Calculated properties

r2SCAN, with independent particles run on InTi2C (P63/mmc, no. 194) finished: imaginary part of the film's refractive index at 365 nm = 2.20, film refractive index at 365 nm = 2.94
r2SCAN+U with the gap of HSE06, with independent particles run on Mo16YO44 (P1, no. 1) finished: imaginary part of the film's refractive index at 365 nm = 0.27, film refractive index at 365 nm = 2.20
r2SCAN, with independent particles run on Pt3La2Ge (R-3m, no. 166) finished: imaginary part of the film's refractive index at 365 nm = 2.08, film refractive index at 365 nm = 2.44
r2SCAN, with independent particles run on L21 InTiPd2 finished: imaginary part of the film's refractive index at 365 nm = 2.45, film refractive index at 365 nm = 3.24
r2SCAN+U with the gap of HSE06, with independent particles run on popovite (Cu5O10As2) finished: imaginary part of the film's refractive index at 365 nm = 0.07, film refractive index at 365 nm = 2.26
r2SCAN, with independent particles run on Bi3Ba4O11 (Amm2, no. 38) finished: imaginary part of the film's refractive index at 365 nm = 0.52, film refractive index at 365 nm = 2.18
r2SCAN, with independent particles run on Heusler InZrCu2 finished: imaginary part of the film's refractive index at 365 nm = 2.04, film refractive index at 365 nm = 3.34
r2SCAN, with independent particles run on AlFe2Ho (Pmma, no. 51) finished: imaginary part of the film's refractive index at 365 nm = 2.86, film refractive index at 365 nm = 2.26
r2SCAN, with independent particles run on tetragonal trinickel phosphide finished: imaginary part of the film's refractive index at 365 nm = 2.24, film refractive index at 365 nm = 2.32
r2SCAN+rVV10 with the gap of HSE06, with independent particles run on wurtzite GaP (P63mc) finished: imaginary part of the film's refractive index at 365 nm = 0.13, film refractive index at 365 nm = 3.99
r2SCAN+rVV10 with the gap of HSE06, with independent particles run on MgScSbTe (P63mc, no. 186) finished: imaginary part of the film's refractive index at 365 nm = 2.01, film refractive index at 365 nm = 3.97
r2SCAN, with independent particles run on Sr2N (R-3m) finished: imaginary part of the film's refractive index at 365 nm = 1.13, film refractive index at 365 nm = 1.87
r2SCAN with the gap of HSE06, with independent particles run on Ti4Cr2Ba2O13 (C2/m, no. 12) finished: imaginary part of the film's refractive index at 365 nm = 0.00, film refractive index at 365 nm = 2.30
r2SCAN+rVV10, with independent particles run on Nd3KTe4 (R-3m, no. 166) finished: imaginary part of the film's refractive index at 365 nm = 0.96, film refractive index at 365 nm = 2.68
r2SCAN+U with the gap of HSE06, with independent particles run on Ga2Mg3Se6 (R3, no. 146) finished: imaginary part of the film's refractive index at 365 nm = 0.21, film refractive index at 365 nm = 2.75
r2SCAN, with independent particles run on PtRuGd2 (P4/mmm, no. 123) finished: imaginary part of the film's refractive index at 365 nm = 2.44, film refractive index at 365 nm = 2.59
r2SCAN, with independent particles run on Mn4LuCaSi4 (P4/mmm, no. 123) finished: imaginary part of the film's refractive index at 365 nm = 2.45, film refractive index at 365 nm = 2.70
r2SCAN+U with the gap of HSE06, with independent particles run on V2Zn4O9 (P21, no. 4) finished: imaginary part of the film's refractive index at 365 nm = 0.00, film refractive index at 365 nm = 2.27
r2SCAN with the gap of HSE06, with independent particles run on BaO6 (C2/c, no. 15) finished: imaginary part of the film's refractive index at 365 nm = 0.00, film refractive index at 365 nm = 1.28
r2SCAN, with independent particles run on Ni6AlSi (P4/mmm) finished: imaginary part of the film's refractive index at 365 nm = 2.34, film refractive index at 365 nm = 1.59
r2SCAN, with independent particles run on MnTc2Si (Fm-3m, no. 225) finished: imaginary part of the film's refractive index at 365 nm = 3.63, film refractive index at 365 nm = 2.96
r2SCAN, with independent particles run on half-Heusler MgPdSb (F-43m) finished: imaginary part of the film's refractive index at 365 nm = 2.09, film refractive index at 365 nm = 3.53
r2SCAN with the gap of HSE06, with independent particles run on cubic calcium hexafluorozirconate finished: imaginary part of the film's refractive index at 365 nm = 0.00, film refractive index at 365 nm = 1.39
r2SCAN with the gap of HSE06, with independent particles run on MgB6 (magnesium hexaboride) (Pm-3m, no. 221) finished: imaginary part of the film's refractive index at 365 nm = 0.28, film refractive index at 365 nm = 3.71
r2SCAN with the gap of HSE06, with independent particles run on Cr8O21 (P-1, no. 2) finished: imaginary part of the film's refractive index at 365 nm = 0.62, film refractive index at 365 nm = 2.64
r2SCAN, with independent particles run on Zn4MnHf5 (P4/mmm, no. 123) finished: imaginary part of the film's refractive index at 365 nm = 2.95, film refractive index at 365 nm = 2.79
r2SCAN+U with the gap of HSE06, with independent particles run on Mo2CaO4 (Fd-3m, no. 227) finished: imaginary part of the film's refractive index at 365 nm = 0.03, film refractive index at 365 nm = 2.42
r2SCAN, with independent particles run on InHf (P4/mmm, no. 123) finished: imaginary part of the film's refractive index at 365 nm = 2.61, film refractive index at 365 nm = 2.88
r2SCAN+rVV10, with independent particles run on In2CuMg (Cmcm, no. 63) finished: imaginary part of the film's refractive index at 365 nm = 3.84, film refractive index at 365 nm = 1.07
r2SCAN, with independent particles run on GaZnHf (P-6m2, no. 187) finished: imaginary part of the film's refractive index at 365 nm = 2.54, film refractive index at 365 nm = 3.50
r2SCAN with the gap of HSE06, with independent particles run on chalcopyrite magnesium germanium arsenide finished: imaginary part of the film's refractive index at 365 nm = 1.16, film refractive index at 365 nm = 3.41
r2SCAN, with independent particles run on Ti3CrS6 (R-3, no. 148) finished: imaginary part of the film's refractive index at 365 nm = 1.26, film refractive index at 365 nm = 2.54